DFT results

α-Al2O3, Zn atom occupying an Al lattice site neighboring an Y atom occupying an Al lattice site (Zn_Al–Y_Al), charge +1, spin 1, about C1 symmetry, nucleus: O with 4 Al at 1.86 to 2.00 Å, 4.7 Å from the atom with the most spin by r2SCAN on HSE06 geometries (remark: in a test radical the isotropic part was over 25% off the all-electron value) => isotropic part of the ¹⁷O hyperfine tensor -7.08 MHz, anisotropic part b of the ¹⁷O hyperfine interaction (A∥ = a_iso + 2b) -7.32 MHz